DFT-PBEsol gives the FCC Al (111)/B20 CoSi (001) heterostructure (bottom layer named first, 15:5 surface-cell coincidence, residual strain ≤ 3%, close-packed rows at 3° to those of the preceding crystal) (remark: the same calculation in r2SCAN missed its lab check; an idealized interface) an adhesion work of CoSi atop Al of 2.53 J/m².